Computed values

Calculations on the (100) surface plane of RhCo2Ni (#139) (7.1 Å thin film) with vdW-DF2 (remark: doubtful: it includes the strain energy of another functional's geometry) yield an E_surf of 1.73 J m⁻².

With LDA, we obtain for the (001) surface plane of RuRh2 (#139) (5.7 Å thin film) (remark: doubtful: it includes the strain energy of another functional's geometry) an E_surf of 2.79 J m⁻².

Calculations on the (101) surface plane of VWGe4 (#123) (9.1 Å thin film) with r²SCAN yield an E_surf of 1.63 J m⁻².

With r²SCAN, we obtain for the (101) surface plane of Sr2La4Sn3O2 (#139) (4.8 Å thin film) an E_surf of 0.71 J m⁻².

Calculations on the (100) surface plane of Mg2GaAl2 (#10) (13.0 Å thin film) with GGA-PBEsol yield an E_surf of 0.88 J m⁻².

Calculations on the (110) surface of ZnInSn (F-43m) (4.6 Å film) with MACE-MPA-0 (machine-learned potential) yield an E_surf of 0.41 J m⁻².

Calculations on the (110) surface plane of MgSc3In2 (#123) (7.5 Å thin film) with r²SCAN yield an E_surf of 1.14 J m⁻².

With GGA-PBEsol, we obtain for the (100) surface plane of Cd3Hg2S3Se2 (#5) (14.1 Å thin film) an E_surf of 0.54 J m⁻².

Calculations on the (001) surface plane of SrPt2Zn4 (#136) (10.3 Å thin film) with r2SCAN+SOC (remark: doubtful: it includes the strain energy of another functional's geometry) yield an E_surf of 1.20 J m⁻².

Calculations on the (010) surface plane of Ca2Pd2Bi (#15) (11.3 Å thin film) with vdW-DF (remark: doubtful: it includes the strain energy of another functional's geometry) yield an E_surf of 0.74 J m⁻².

With HSE, we obtain for the (11-20) surface plane of ordered Cd0.75Zn0.25S (#160) (6.0 Å thin film) an E_surf of 0.41 J m⁻².

Calculations on the (11-20) surface plane of BaOsFeO6 (#149) (7.6 Å thin film) with CHGNet 0.3.0 (machine-learned potential) yield an E_surf of 0.44 J m⁻².

Calculations on the (100) surface plane of ordered Cd0.5Hg0.5S (#115) (6.2 Å thin film) with GGA-PBEsol yield an E_surf of 0.37 J m⁻².

With HISS, we obtain for the (101) surface plane of Tl2PtCl4Br2 (#139) (17.1 Å thin film) (remark: doubtful: it includes the strain energy of another functional's geometry) an E_surf of 0.05 J m⁻².

Calculations on the (001) surface of Rb (I4/mmm) (16.0 Å film) with r²SCAN yield an E_surf of 0.10 J m⁻².

Calculations on the (010) surface of K2BaCd2Te4 (C2/m) (9.2 Å film) with SevenNet-0 (machine-learned potential) yield an E_surf of 0.24 J m⁻².